First-principles data

MGGAC predicts that HfPdPb (Pnma, #62) has an electronic DOS in a window of about ±0.4 eV centered on the Fermi energy of 0.510 states/eV per atom. r2SCAN gives L12 Mn$_3$Ge ((111) in-plane biaxial strain of +1.6%) a magnetic moment of 2.38 Bohr magnetons per atom. Experimentally, unstrained Mn3Ge (D0_22, I4/mmm) has a saturation moment per atom of 0.23 μB (298 K, composition Mn3.4Ge). PBEsol predicts that BiSnPS$_6$ (R3, #146) has a computed minimum direct band gap of 0.764 eV. GFN1-xTB (tight binding) gives Ti3MoC3N (R3m) a mean atomic volume of 9.9 Å³/atom. r2SCAN predicts that Mn$_3$Fe$_3$Pt$_2$Ni$_2$ (P4mm, #99) has a magnetic moment of 2.16 Bohr magnetons per atom. HSE06+D3 gives CrO$_2$Cl$_2$ (P2$_1$, #4) (under 1.5 GPa) a mean atomic volume of 19.9 Å³/atom. PBEsol gives NbMoF$_6$ (R-3, #148) (same cell size and shape as VMoF$_6$) an electronic DOS in a window of about ±0.2 eV centered on the Fermi energy of 0.833 states/eV per atom, a degree of spin polarisation around E$_F$ of -100 % and a highest spin magnetic moment among all atomic sites of 2.290 μB. PET-MAD-S 1.6 (machine-learned potential) predicts that La$_6$CuPdAl$_6$Si$_4$ (P-62m, #189) has a mean atomic volume of 22.3 Å³/atom. r2SCAN predicts that V5Ru4Co (P4/mmm) (-2.25% biaxial strain in the (001) plane, other dimensions held) has a computed band gap E$_g$ of 0.00 eV. MACE-MPA-0 (machine-learned potential) gives CaMn$_2$P$_2$ (I4/mmm, #139) a mean atomic volume of 14.8 Å³/atom. r2SCAN predicts that PtCo$_2$PdNi$_4$ (Pmmm, #47) (under uniaxial strain of +1% in the [100] direction) (remark: doubtful: the cells may be in different spin or electronic states, so their differences needn't come from the stated change) has a magnetic moment of 0.97 Bohr magnetons per atom. WC predicts that Ir3Cd7 (Im-3m) has an electronic DOS in a window of about ±0.4 eV centered on the Fermi energy of 0.508 states/eV per atom. SCAN gives Cr3Al4 (I4/mmm) (-0.8% biaxial strain in the (001) plane) an electronic DOS in a window of about ±0.2 eV centered on the Fermi energy of 0.326 states/eV per atom, a degree of spin polarisation around E$_F$ of -18.86 %, a highest spin magnetic moment among all atomic sites of 2.259 μB, an E$_{strain}$ of 1.173 meV atom⁻¹ and an average in-plane stress (tensile positive) of -2.194 GPa. PBEsol predicts that CdZnTe$_2$ (Pna2$_1$, #33) (under uniaxial strain of -3.6% in the [001] direction) has a hole effective mass (harmonic mean over directions) of 0.177 m₀, an E$_{strain}$ of 9.042 meV atom⁻¹ and an axial stress under uniaxial loading (tensile positive) of -2.529 GPa. r2SCAN predicts that SnGe$_2$SiSe$_8$ (P-4, #81) ((100) in-plane biaxial strain of -1%) has a computed band gap E$_g$ of 1.97 eV. SevenNet-l3i5+D3(BJ) (machine-learned potential) predicts that AlGaTe2 (Cm) (-1.5% biaxial strain in the (001) plane) has a mean atomic volume of 30.2 Å³/atom. optB88-vdW gives Pb4SSe2Te (I-42m) (on the lattice of Hg4SSe2Te) an electronic DOS in a window of about ±0.2 eV centered on the Fermi energy of 0.249 states/eV per atom. SevenNet-0 (machine-learned potential) predicts that Y3IrCuNiAl3 (P-62m) has a K$_0$ of 91 GPa. HSE06 predicts that TiNb$_2$Al (P4$_2$/mmc, #131) (same cell size and shape as TiNb$_2$Sn) has an electronic DOS in a window of about ±0.2 eV centered on the Fermi energy of 1.027 states/eV per atom. LAK gives Hf$_3$Ir$_2$PdGaAl$_2$ (Amm2, #38) a mean atomic volume of 17.3 Å³/atom. PBEsol predicts that BaPbPCl (R3m, #160) (remark: without LO-TO splitting) has a highest phonon wavenumber at q = 0 (without LO–TO splitting) of 247 cm-1. r2SCAN predicts that In$_3$Al$_4$As$_4$Bi$_3$ (R3m, #160) has an enthalpy of formation of -0.24 eV/atom. r2SCAN+rVV10 gives TiNbMn$_4$ (F-43m, #216) (remark: doubtful: it includes the strain energy of another functional's geometry) an enthalpy of formation of -0.05 eV/atom. LDA predicts that CoPd (Pmma) (-3% biaxial strain in the (001) plane) has a mean atomic volume of 12.0 Å³/atom. HSE06 predicts that CuGa$_2$PSe$_2$ (I-4m2, #119) has a computed band gap E$_g$ of 1.33 eV. PBEsol predicts that cubic double perovskite strontium aluminum niobate ((001) in-plane biaxial strain of -1.5%) has a conduction-band effective mass of 0.83 m₀. LDA predicts that VFeRhPt (Pmmm, #47) (under 12 GPa) has an electronic DOS in a window of about ±0.2 eV centered on the Fermi energy of 0.704 states/eV per atom, an average v$_F$ of 3.745 10⁵ m/s and a highest spin magnetic moment among all atomic sites of 0.000 μB. MS-B86bl predicts that BeZn3Se4 (P-43m) (+3% uniaxial strain along [001]) has a conduction-band effective mass of 0.15 m₀. r2SCAN+D3(BJ) predicts that C$_6$Cl$_8$O$_4$ (P-1, #2) has an enthalpy of formation of -0.47 eV/atom. r2SCAN gives Pb7S3SeTe3 (R3m) (-4.5% biaxial strain in the (10-10) plane, other dimensions held) an E$_{strain}$ of 50.74 meV atom⁻¹ and an average in-plane stress (tensile positive) of -6.555 GPa. MACE-MPA-0 (machine-learned potential) gives LaFe7O12 (Im-3) a Hill-averaged shear modulus G$_H$ of 55.89 GPa, an isotropic Young's modulus in the Voigt–Reuss–Hill (VRH) scheme of 150.3 GPa, an elastic tensor component C$_{11}$ of 205.8 GPa, an elastic tensor component C$_{12}$ of 138.2 GPa, an elastic tensor component C$_{44}$ of 78.30 GPa and a Hill-averaged Poisson ratio of 0.344. HSE06+BSE gives ScHI$_2$ (R3m, #160) (+3% shear deformation between [1-100] and [0001]) a binding energy E$_b$ of the lowest-energy direct exciton of 0.416 eV, an energy of the first bright exciton of 2.869 eV and a 589 nm refractive index with excitonic contributions included of 2.924.